Sn diffusion along the Cu(111)/Al-terminated α-Al2O3(0001) coincidence interface, 13:4 coincidence cell, rotation angle 13.9°, Al2O3 strained by -4.2% and -4.2% by r2SCAN (remark: this method missed its lab check; an idealized interface; metastable, as the host can rebuild around the defect; the cell's two interfaces act on each other across the thin layer) → ΔE of the Sn interstitial or interstitialcy vs. the most stable Sn configuration there 0.97 eV